Simulation summary

Calculations on Y2ScPt6Pd3 (C2/m) with HSE06 yield a calculated bandgap of 0.00 eV.

Calculations on CsO4I (F-43m) with SevenNet-l3i5 (machine-learned potential) yield a ΔHf of -0.67 eV/atom.

With MACE-MPA-0+D3(BJ) (machine-learned potential), we obtain for YPSe4 (P-1, No. 2) a ΔHf of -0.86 eV/atom.

With r2SCAN, we obtain for Sr2Mg3O5 (Immm, No. 71) (uniaxial strain ε = +0.8% along [001]) a volume of 13.0 A^3/atom.

With LDA, we obtain for Cs2LaBiS4 (P2/m, No. 10) a hole effective mass (harmonic mean over directions) of 0.504 m_e.

With GAM, we obtain for Pt3Cd (Pm-3m) (+1.6% biaxial strain in the (001) plane, other dimensions held) (remark: without LO-TO splitting) an ω_max(Γ) of 178 cm-1.

With PBEsol, we obtain for WC-type niobium nitride (under +1.5% shear between [11-20] and [1-100]) (remark: without LO-TO splitting) an ω_max(Γ) of 547 cm-1.

Calculations on GaBNAs (Pmc21) with PBEsol yield a ΔHf of -0.20 eV/atom.